- Fr₂PdCl₄ (space group I4/mmm): HSE06 with spin-orbit coupling Eg,dir − Eg (HSE06+SOC) 0.00 eV, decrease in the HSE06 bandgap on including SOC 0.07 eV
- BaTiS₃ (space group P6₃/mmc): HSE06 with spin-orbit coupling Eg,dir − Eg (HSE06+SOC) 0.00 eV, decrease in the HSE06 bandgap on including SOC 0.00 eV